Calculated properties

Q: What does r²SCAN give for a neutral V<sub>Fr</sub> center in Fr<sub>2</sub>NaTlF<sub>6</sub> (space group Fm-3m, #225) (40-atom cell) (remark: doubtful: the cell's symmetry or starting geometry may have kept it from a lower structure)?
A: The average outward displacement of the defect's nearest neighbors is 0.085 Å and the maximum atomic displacement in the host lattice is 0.089 Å.

Q: What does WC give for RbSbTe<sub>2</sub> (space group R3m, #160)?
A: The orientationally averaged effective hole mass (harmonic average) is 0.966 m₀.

Task: estimate the HSE result for a (100)-oriented surface of Mg<sub>4</sub>ZnIn<sub>5</sub> (space group P-1, #2) (10.1 Å film).
Answer: calculated energy gap 0.00 eV

Q: What does SevenNet-l3i5 (machine-learned potential) give for Mg<sub>2</sub>Zn<sub>5</sub>FeSe<sub>4</sub>Te<sub>4</sub> (space group Cm, #8) (close pair) (remark: doubtful: the cells may differ in a second way, such as a distortion that only some of them made, so their differences needn't come from the stated change)?
A: The pair interaction energy E<sub>int</sub> (negative values indicate attraction) is -0.017 eV.

Task: estimate the HSE result for a Ge<sub>B</sub> center (site 2 of 2) in LiZnBO<sub>3</sub> (space group P-1, #2) (1 in 8) (remark: doubtful).
Answer: calculated max. energy gap near E<sub>F</sub> 2.122 eV

Task: estimate the r²SCAN+rVV10 result for a (001)-oriented surface of MgV<sub>5</sub>Ru<sub>6</sub> (space group Immm, #71) (6.3 Å film).
Answer: calculated energy gap 0.00 eV

Q: What does HSE give for the (101) surface of Cu2ZrF8 (space group I422) (9.4 Å film)?
A: The ionisation energy is 10.58 eV.

Task: estimate the r²SCAN+D3(BJ)-ATM+SOC result for SrCuTaS4 (space group P21/m) (remark: doubtful: it includes the strain energy of another functional's geometry).
Answer: formation energy from the elements -1.33 eV atom⁻¹

Q: What does HSE give for the (010) surface of Pb5Se3Te2 (space group Immm) (9.4 Å film)?
A: The ionisation energy is 4.70 eV.

Task: estimate the r²SCAN result for a P<sub>As</sub> center in YFe<sub>4</sub>As<sub>2</sub> (space group P4<sub>2</sub>/mnm, #136) (1 in 8).
Answer: a 7.538 Å, lattice parameter c 3.708 Å, average distance from the dopant site to its 6 nearest neighbors 2.356 Å and change in average atomic volume -1.003 %

Q: What does HSE give for the (001) surface of BaTiS4 (space group C2/c) (11.1 Å film)?
A: The calculated energy gap is 2.26 eV.

Q: What does GGA-PBEsol give for a (110)-oriented surface of MgPt<sub>8</sub> (space group I4/mmm, #139) (11.7 Å film)?
A: The electronic density of states near the Fermi level (within about 0.2 eV) is 1.105 states/eV per atom.